Calculated properties

A surface Al atom (bonded to 6 Ru and 2 Al, and to Si of the adsorbate; 0.2 Å above the adsorbate-free surface's top heavy atom) beside reacted SiH3(NiPr2) (split into C6H15NSi (on Al and Ru) and 2 × H (on Ru)) on clean RuAl(110) surface (coverage 1.00 per nm²) was studied in r2SCAN+rVV10 (remark: other products may be lower), where its d_min(Al–Ru) equals 2.57 angstrom, its d_max(Al–Ru) equals 2.69 angstrom, its smallest bonded Al–Al distance equals 2.97 angstrom, its largest bond length d(Al–Al) equals 3.01 angstrom and its Al(surface)-Si(adsorbate) bond distance equals 2.62 angstrom.